DFT results

We ran PBEsol on the (10$\bar{1}$0) facet of trigonal N$_{3}$Ti$_{2}$Zr (P$\bar{3}$m1) (film thickness 10.6 Å) and found that its work function is 4.03 eV.
We ran PBE on the (111) facet of CaF2-type CoSi$_{2}$ (film thickness 12.4 Å) and found that its work function is 5.01 eV. Experimentally, CoSi2 (Fm-3m) has a work function of 4.4 eV.
We ran LDA on a P dopant on an O site (next to 1 Si) in sillimanite (Al$_{2}$O$_{5}$Si) (1 of 20 replaced) (remark: doubtful: it includes the strain energy of another functional's geometry) and found that its substitution energy is 9.10 eV.
We ran PBE on the (110) facet of tetragonal AgF$_{2}$Li (I$\bar{4}$2d) (film thickness 5.5 Å) and found that its theoretical band gap is 2.36 eV.
When a Pb dopant on an Al site in triclinic AlGaO$_{3}$ (P$\bar{1}$) (1 of 6 replaced) is calculated with PW91 (remark: doubtful: it includes the strain energy of another functional's geometry), the substitution energy is 7.18 eV.
We ran LDA on a sheet of NiIBr (R3m) (4 layers) and found that its theoretical band gap is 0.00 eV.
We ran LDA on CoO$_{2}$Pd delafossite (remark: doubtful) and found that its density of states within about 0.2 eV of the Fermi level is 0.160 states/eV per atom and its mean Fermi velocity is 5.199 10⁵ m/s.
We ran PBE on the (110) surface of B2 RhAl (Pm-3m) (8.5 Å film) and found that its density of states within about 0.2 eV of the Fermi level is 0.422 states/eV per atom.
When cubic MnS$_{2}$ (Pa$\bar{3}$) is calculated with PBE (remark: doubtful), the density of states within about 0.4 eV of the Fermi level is 0.524 states/eV per atom.
When a neutral Sn-on-Ge antisite defect in orthorhombic ordered Sn$_{0.25}$Ge$_{0.125}$Si$_{0.625}$ (Amm2) (32-atom supercell, elemental reference states) is calculated with LDA (remark: doubtful: it includes the strain energy of another functional's geometry), the formation energy is 0.27 eV.
When a 2D form of alpha-MoO$_{3}$ (Pnma) (2-layer) is calculated with LDA, the ionization potential is 8.73 eV. Experimentally, MoO3 (Pnma) has an ionisation energy of 9.5 eV.
We ran CHGNet 0.3.0 (machine-learned potential) on trigonal Al$_{2}$InSb$_{3}$ (P3m1) and found that its volume is 31.9 Å³/atom.
When orthorhombic ordered In$_{0.5}$Ga$_{0.5}$As$_{0.75}$Sb$_{0.25}$ (Amm2) is calculated with LDA, the shear modulus (Hill average) is 31.27 GPa, the Young's modulus (Hill average) is 80.15 GPa, the Poisson's ratio (Hill average) is 0.281, the Vickers hardness (empirical estimate) is 4.722 GPa, the longitudinal speed of sound in a polycrystal is 4.256 km/s and the transverse speed of sound in a polycrystal is 2.347 km/s.
We ran r2SCAN+rVV10 on a 2D form of rhombohedral BiSbSe$_{2}$Te (R3m) (3-layer) and found that its electron affinity is 4.72 eV.
When a 2D form of orthorhombic ordered W$_{0.5}$Mo$_{0.5}$Te$_{2}$ (Pmn2$_{1}$) (1-layer-thick film) is calculated with LDA (remark: doubtful: it includes the strain energy of another functional's geometry), the cleavage energy is 0.17 J/m2.
When monoclinic AlN$_{3}$Sc$_{2}$ (C2/c) is calculated with PBEsol, the shortest distance between two atoms is 2.084 Å.
When Hg substituting for Al (site 3 of 5) in ScAl7N8 (Cm) (14.3% Hg) is calculated with r2SCAN+rVV10, the net spin moment of the cell is 1 μB and the largest spin moment on one atom is 0.211 μB.
When a neutral O interstitial in InGa3S4 (P3m1) (32-atom cell, from the pure elements) is calculated with SevenNet-l3i5 (machine-learned potential) (remark: doubtful: it includes the strain energy of another functional's geometry), the formation energy is -1.81 eV.
When a film with its surfaces parallel to the (001) planes of CTa (about 13 Å thick, with molybdenum in place of the outermost tantalum) is calculated with PBE, the work function is 4.20 eV.
We ran PBEsol+D3(BJ) on orthorhombic ordered InTe$_{0.5}$Se$_{0.5}$ (Pmn2$_{1}$) (remark: doubtful: it includes the strain energy of another functional's geometry) and found that its formation energy is -0.29 eV/atom.
We ran revTPSS on orthorhombic ordered Si$_{0.5}$Ge$_{0.5}$ (Iba2) (remark: doubtful: it includes the strain energy of another functional's geometry) and found that its formation energy is 0.13 eV/atom.
When Fe substituting for Mn in MnAl2O4 spinel (Fd-3m) (1 in 8) is calculated with PBE, the net spin moment of the cell is 1 μB and the largest spin moment on one atom is 3.866 μB.
We ran PET-MAD-S 1.6+D3(BJ) (machine-learned potential) on a 2D form of monoclinic ordered W$_{0.5}$Mo$_{0.5}$O$_{2}$ (Cm) (3-layer) and found that its cleavage energy is 0.48 J/m2.
When the (100) facet of orthorhombic As$_{3}$Ga$_{2}$In (Imm2) (film thickness 6.1 Å) is calculated with HSE06@PBE, the electron affinity is 4.49 eV.
When the (110) facet of alpha-BW (I4$_{1}$/amd) (film thickness 5.5 Å) is calculated with PBEsol, the work function is 4.84 eV.
When a Pb dopant on an Al site in AlBMo MAB phase (1 of 10 replaced) is calculated with PBEsol, the density of states within about 0.4 eV of the Fermi level is 0.253 states/eV per atom.
We ran SevenNet-0 (machine-learned potential) on Ba3HfO5 (I4/mcm) and found that its volume is 19.4 Å³/atom.
When the (10-10) surface of MgZnSe2 (P63mc) (3.6 Å film) is calculated with PBE, the electron affinity is 3.53 eV.
When the (11-20) surface of Al5P3Sb2 (R3m) (6.1 Å film) is calculated with PET-MAD-S 1.6 (machine-learned potential), the surface energy is 0.74 J/m2.
We ran PBEsol on trigonal Al$_{2}$As$_{3}$In (P3m1) and found that its volume is 24.6 Å³/atom.
We ran MACE-MPA-0 (machine-learned potential) on Mg2HfTiO6 (R3m) and found that its formation energy is -2.89 eV/atom.
We ran WC on neutral interstitial Si in monoclinic ordered Ge$_{0.375}$Si$_{0.625}$ (Pm) (32-atom supercell, Ge-rich conditions) (remark: doubtful: it includes the strain energy of another functional's geometry) and found that its formation energy is 3.40 eV.